Calculated properties

When Rb2Ni2PtS4 (Fmmm) is calculated with r2SCAN, the hole effective mass along [100] is 4.9 m_0, the b-axis hole mass mh,b is 6.2 m_0 and the hole effective mass along the c axis is 25 m_0.